Simulation summary

Task: estimate the r²SCAN+rVV10 result for the reaction O-H* + Ru(C6H6)(chd) → O-Ru(chd)(C6H6·H)* (Ru(C6H6)(chd) = (benzene)(1,3-cyclohexadiene)ruthenium) on OH-terminated amorphous SiO2 (4.1 OH nm⁻²) (1.45 nm² surface unit cell) (remark: this method missed its lab check on barriers; a lower path may exist; one patch of a glass that a learned potential made; the slab has a lower form).
Answer: transition-state energy relative to the adsorbed state 1.84 eV and transition-state level, with the zero of energy at the separated reactants 0.76 eV

Task: estimate the HSE06-D3(BJ)//r²SCAN+rVV10 with a CCSD(T) cluster correction result for the etch step (*Si)GeCl3 + Cl(g) → *Si• + GeCl4(g) (Cl• breaking the last Ge-Si back bond, from the Ge side; once the site has reacted with 2 Cl2; Ge in place of the reacting Si atom) on dimer-reconstructed Si(100)-(2×1) surface with each dimer atom capped by one Cl (surface unit cell of 1.18 nm²) (remark: this method missed its lab check on barriers; a lower path may exist; includes the strain of a crowded layer; semilocal DFT tends to lower or remove radicals' barriers).
Answer: intrinsic barrier from the adsorbed state 0.57 eV